{"compound": "Al₄PSb₃", "space_group": "P-43m", "method": "PET-OMAD-S (machine-learned potential)", "V/N [Å³/atom]": 26.7}